Computed values

Sr₆Nb₇O₂₁ (R-3, #148) by DFT (r2SCAN) -> shear modulus μ 99 GPa, Young's modulus E 254 GPa
MnPd5Si (P4/mmm) by r²SCAN+rVV10 -> shear modulus μ 66 GPa, Young's modulus E 176 GPa
K2MgF4 (I4/mmm) by DFT (r2SCAN) -> shear modulus μ 28 GPa, Young's modulus E 72 GPa
Sr₈CdMn₃Ge₈O₄S₂₄ (I-4, #82) by DFT (r2SCAN) -> shear modulus μ 20 GPa, Young's modulus E 52 GPa
Sc₂NbCrC₃ (Cmcm, #63) by DFT (r2SCAN) -> shear modulus μ 118 GPa, Young's modulus E 292 GPa
Chevrel-phase Mo₃S₄ by DFT (r2SCAN) -> shear modulus μ 28 GPa, Young's modulus E 75 GPa
SrSbO₂Cl (Cmcm, #63) by r²SCAN+rVV10 -> shear modulus μ 31 GPa, Young's modulus E 80 GPa
Y3RhGa3 (C2/m) by DFT (r2SCAN) -> shear modulus μ 44 GPa, Young's modulus E 113 GPa
In₄GeSb₂Te (I-42m, #121) by r²SCAN+rVV10 -> shear modulus μ 21 GPa, Young's modulus E 56 GPa
Y₄AsSe₃ (I4/mmm, #139) by r²SCAN+rVV10 -> shear modulus μ 47 GPa, Young's modulus E 118 GPa
SrCa₂CdO₄ (Cmmm, #65) by DFT (r2SCAN) -> shear modulus μ 61 GPa, Young's modulus E 156 GPa
MoAlGe (Fdd2, #43) by DFT (r2SCAN) -> shear modulus μ 108 GPa, Young's modulus E 269 GPa
Pd₃Bi₂S₂ (C2/m, #12) by DFT (r2SCAN) -> shear modulus μ 15 GPa, Young's modulus E 40 GPa
Rb4In2S5 (P-1) by r²SCAN+rVV10 -> shear modulus μ 9 GPa, Young's modulus E 24 GPa
ScZr₂Sb (I-4, #82) by DFT (r2SCAN) -> shear modulus μ 47 GPa, Young's modulus E 121 GPa
TiV₂O₆ (Cm, #8) by r²SCAN+U+rVV10 -> shear modulus μ 80 GPa, Young's modulus E 206 GPa